DFT results

According to r2SCAN+rVV10, Nb at the Al position in GaAlSb$_2$ (space group P-4m2, No. 115) (ordered alloy) has a nearest-neighbor Nb-Sb distance (charge state +1) of 2.72 Å, a Nb displacement from the ideal lattice site, charge state +1 of 0.05 Å, a nearest-neighbor Nb-Sb distance (charge state 0) of 2.74 Å and a Nb displacement from the ideal lattice site, charge state 0 of 0.04 Å.